Calculations on WMoS2Se2 (P-3m1) (-1% uniaxial strain along [1-100]) with GFN1-xTB (tight binding) (remark: doubtful: it relaxed to a cell whose proportions differ from the given one's by over 8%) yield a volume of 18.2 Å³/atom.